Simulation summary

adsorbed Mo(HCl)N on β-phase Mo2N(001) with a mixed Mo–N termination / rev-vdW-DF2 (remark: some starts fell apart, so it may be short-lived) / net Bader charge on the adsorbate: -0.45 e / work function change on adsorption (one adsorbate per 1.08 nm²): -0.64 eV / highest harmonic wavenumber of the adsorbate: 2528 cm-1
Rh(acac)(CO) adsorbed on Si-terminated MnP-type RhSi(011) (axes b < a < c), acac: acetylacetonate / rev-vdW-DF2 / net Bader charge on the adsorbate: -1.02 e / work function change on adsorption (one adsorbate per 1.58 nm²): -0.54 eV / highest harmonic wavenumber of the adsorbate: 3110 cm-1
Si-terminated hexagonal MoSi2(10-11) with adsorbed N(CH3)2 / rev-vdW-DF2 / net Bader charge on the adsorbate: -0.76 e / work function change on adsorption (one adsorbate per 1.07 nm²): -0.93 eV / highest harmonic wavenumber of the adsorbate: 3036 cm-1
CH3CHCH on the Si-terminated (111) surface of CoSi2 / rev-vdW-DF2 / net Bader charge on the adsorbate: -0.84 e / work function change on adsorption (one adsorbate per 1.12 nm²): -0.53 eV / highest harmonic wavenumber of the adsorbate: 3014 cm-1
CH2C(O)O adsorbate on Ir(111) / rev-vdW-DF2 / net Bader charge on the adsorbate: -0.69 e / work function change on adsorption (one adsorbate per 1.03 nm²): -0.13 eV / highest harmonic wavenumber of the adsorbate: 3093 cm-1
H2O on fluorinated anatase-phase TiO2(101) with terminal and bridging F densities of 5.2 and 5.2 nm⁻², coverage 0.86 × 10¹⁴ cm⁻², molecular state / r2SCAN+rVV10 / net Bader charge on the adsorbate: 0.09 e / vacuum level shift on adsorption: -0.43 eV
WF6 on 4H-SiC(0001) terminated by one H atom per surface Si atom, coverage 1.02 × 10¹⁴ cm⁻², molecular state / r2SCAN+rVV10 / net Bader charge on the adsorbate: -0.03 e / vacuum level shift on adsorption: 0.00 eV
CH3C(C)CHC adsorbed on Ru(0001) precovered with 11.8 O per nm², 1.02 nm² cell / rev-vdW-DF2 / net Bader charge on the adsorbate: -0.43 e / work function change on adsorption: -1.01 eV / highest harmonic wavenumber of the adsorbate: 3076 cm-1
H adatom on Cl-terminated Si(111) (one Cl per top-layer Si atom), areal density of adsorbates: 0.87 nm⁻² / r2SCAN+rVV10 (remark: at best metastable, as a reacted form is lower in r2SCAN+rVV10; a bond of the surface opens; some Bader basins are ill defined) / net Bader charge on the adsorbate: -0.67 e
adsorbed CH on Si/Ti-terminated Ti5Si3(0001) / rev-vdW-DF2 (remark: the program warned about an electronic state) / net Bader charge on the adsorbate: -1.40 e / work function change on adsorption (one adsorbate per 1.44 nm²): -0.07 eV / highest harmonic wavenumber of the adsorbate: 2904 cm-1
Ti(C6H6) adsorbed on Al-terminated Al3Ti(110) / rev-vdW-DF2 / net Bader charge on the adsorbate: 0.48 e / work function change on adsorption (one adsorbate per 1.4 nm²): -0.45 eV / highest harmonic wavenumber of the adsorbate: 3117 cm-1
trimethyl(pyrrolidino)silane adsorbed on hydroxylated monoclinic ZrO2(-111), with 4.5 bridging OH per nm², coverage 0.75 × 10¹⁴ cm⁻², molecular state / r2SCAN+rVV10 / net Bader charge on the adsorbate: 0.04 e / vacuum level shift on adsorption: -0.55 eV
BuPO3H2 adsorbed on bare W(110), coverage 0.67 × 10¹⁴ cm⁻², molecular state / r2SCAN+rVV10 (remark: at best metastable, as a reacted form is lower in r2SCAN+rVV10) / net Bader charge on the adsorbate: -0.14 e / work function change on adsorption: -0.93 eV
Mo(cyclo[CCHCHCHCH])(CH2CHCH2)(CO)2 surface species on (110)-oriented molybdenum / rev-vdW-DF2 / net Bader charge on the adsorbate: -2.97 e / work function change on adsorption (one adsorbate per 1.75 nm²): -0.48 eV / highest harmonic wavenumber of the adsorbate: 3116 cm-1
Al(hfac)(CH3) adsorbed on Rh(211), hfac: hexafluoroacetylacetonate / rev-vdW-DF2 / net Bader charge on the adsorbate: 0.27 e / work function change on adsorption (one adsorbate per 1.78 nm²): 0.13 eV / highest harmonic wavenumber of the adsorbate: 3098 cm-1
AlMe2Cl adsorbed on amorphous Si3N4 with 4.3 F and 4.3 NH per nm², coverage 0.86 × 10¹⁴ cm⁻², molecular state / r2SCAN+rVV10 (remark: one small patch, and a learned potential made the glass; the surface is metastable, as it has a lower form) / net Bader charge on the adsorbate: 0.03 e / vacuum level shift on adsorption: 0.94 eV